compound  case  method  remark  core-level Ni 2p3/2 binding energy (from the Fermi level, calibrated to one measured line) [eV]
bare Pnma-NiSi(010) (shortest cell edge along b)  surface Ni atom (bonded to 4 Si, and to I of the adsorbate; 0.1 Å above the adsorbate-free surface's top heavy atom; one of 2 alike) beside intact adsorbed SiI4, at a coverage of 0.89/nm²  RPBE ΔSCF on r2SCAN+rVV10 geometries  its lab check passed, but had no case like this; the thin slab distorts; the surface is metastable, as it has a lower form; partly dissociated, with a bond stretched by over 18%; its calibration, in a metal, may not carry over; at best metastable, as a reacted form is lower  852.96